Crystal, Symmetry, System, Method, Remark, Result
hydroxylated (101) face of α-cristobalite SiO2 with 4.9 OH nm⁻² present as single silanols, -, "band of the bend of OH bonded to Si (mixed with the Si-O stretch of OH bonded to Si; one mode per cell) at the reacting site after the step O-H* + Hf(MeCp)2Me(OMe) → O-Hf(MeCp)2Me* + MeOH, simulation cell of 1.6 nm²", r²SCAN+rVV10, such values missed their lab check in r2SCAN+rVV10; the product may have lower forms, harmonic wavenumber 888 cm-1
β-Si3N4(0001) functionalized with NH2 at 6.0/nm² and NH at 6.0/nm², -, "band of the Si-N stretch of NH2 bonded to Si (mixed with the motion of the slab's own bonds; rock of NH2 bonded to Si; 7 modes per cell) at the reacting site after the step N-MoF5* + NH3 → N-MoF4(NH2)* + HF (earlier: MoF6 binds at N-H and loses F as HF; one surface proton had also moved), simulation cell of 1.5 nm²", GGA-PBEsol, such values missed their lab check in r2SCAN+rVV10; the product may have lower forms, harmonic wavenumber (intensity-weighted mean) 862 cm-1
otherwise H-covered Si(110), -, "band of the Si-H stretch of SiH bonded to three Si (one mode per cell) at the reacting site before the step Cl* + H* → HCl(g) (at two top atoms that face each other across a trough (Ge-Cl and Ge-H)), 1.3 nm² cell", r²SCAN+rVV10, -, harmonic wavenumber 2180 cm-1; anharmonic wavenumber (Morse estimate) 2102 cm-1; harmonic wavenumber with D in place of H 1568 cm-1
o-hafnia, "Pca21, orthorhombic", "Mg at the Hf position complexed with N at the O position (MgHf–NO), charge +3, at a 3-fold site of O, C1 symmetry, local vibrational mode: the 2nd highest of 3, an asymmetric O-N-O stretch", RPBE at r²SCAN's lattice, "its lab check passed, but had no case like this", harmonic wavenumber 1188 cm-1
bare Ru(0001), -, "band of the in-plane vibration of H bonded to three Ru (the lower in wavenumber of 2 such; one mode per cell) at the reacting site after the step SiHMe3 → SiMe3* + H*, 1.0 nm² cell", r²SCAN+rVV10, such values missed their lab check in r2SCAN+rVV10; the product may have lower forms, harmonic wavenumber 806 cm-1; harmonic wavenumber with D in place of H 570 cm-1